DFT results

Within r²SCAN, Mg₆Ga₃Sn in P2₁/c, no. 14 is found to have a closest Mg–Ga contact distance of 2.72 Å, a nearest-neighbour spacing d(Ga–Ga) of 2.74 Å and a closest Mg–Sn contact distance of 2.85 Å.
Within r2SCAN+rVV10, AgTeAt in C2/m, no. 12 is found to have a closest Ag–Te contact distance of 2.69 Å and a closest Ag–At contact distance of 2.92 Å.
Within r2SCAN+rVV10, RbUH₂Br₈ in P1̄, no. 2 is found to have a closest H–Br contact distance of 1.44 Å, a closest U–Br contact distance of 2.67 Å and a closest Rb–Br contact distance of 3.38 Å.
Within r²SCAN, Ta3W2Mo3 in Immm is found to have a closest W–Mo contact distance of 2.69 Å and a closest Ta–Mo contact distance of 2.77 Å.
CsBe₂GaF₈ in R3̄m, no. 166 was studied in r²SCAN, where its closest Be–F contact distance equals 1.48 Å, its closest Ga–F contact distance equals 1.88 Å and its closest Cs–F contact distance equals 3.12 Å.
Within r²SCAN, Sc₃TiPt₁₂ in P4/mmm, no. 123 is found to have a nearest-neighbour spacing d(Pt–Pt) of 2.75 Å, a closest Ti–Pt contact distance of 2.75 Å and a closest Sc–Pt contact distance of 2.79 Å.
Cs2Sr2NpS6 in C2/m was studied in r2SCAN+rVV10, where its closest Np–S contact distance equals 2.56 Å, its closest Sr–S contact distance equals 2.96 Å and its closest Cs–S contact distance equals 3.46 Å.
HT-TiPtGe in Pnma, no. 62 was studied in r²SCAN, where its closest Pt–Ge contact distance equals 2.44 Å and its closest Ti–Ge contact distance equals 2.66 Å.
Ti₃Nb₃Si₂ in R32, no. 155 was studied in r²SCAN, where its closest Ti–Nb contact distance equals 2.52 Å and its closest Ti–Si contact distance equals 2.79 Å.
Cs5GeP3 in Pnma was studied in r2SCAN+rVV10, where its closest Ge–P contact distance equals 2.26 Å, its closest Cs–P contact distance equals 3.47 Å and its nearest-neighbour spacing d(Cs–Cs) equals 3.67 Å.
Within r²SCAN, Ca₃Au₉Ga₂ in Pnnm, no. 58 is found to have a closest Au–Ga contact distance of 2.49 Å, a nearest-neighbour spacing d(Au–Au) of 2.77 Å and a closest Ca–Au contact distance of 3.10 Å.
Ag₄Au₂In₃ in P1̄, no. 2 was studied in r²SCAN, where its closest Au–In contact distance equals 2.90 Å, its nearest-neighbour spacing d(Ag–Ag) equals 2.91 Å and its closest Ag–Au contact distance equals 2.92 Å.
YMg2PaS6 in R3 was studied in r²SCAN, where its closest Mg–S contact distance equals 2.56 Å, its closest Pa–S contact distance equals 2.65 Å and its closest Y–S contact distance equals 2.70 Å.
Within r²SCAN, Ni₈FeS₈ in Fm3̄m, no. 225 is found to have a closest Ni–S contact distance of 2.14 Å and a closest Fe–S contact distance of 2.42 Å.
Within r2SCAN+rVV10, CsRb2LaCl6 in R3 is found to have a closest La–Cl contact distance of 2.80 Å, a closest Rb–Cl contact distance of 3.19 Å and a closest Cs–Cl contact distance of 3.34 Å.
Within r2SCAN+rVV10, SrSn₂Te₃ in Immm, no. 71 is found to have a closest Sn–Te contact distance of 3.18 Å and a closest Sr–Te contact distance of 3.22 Å.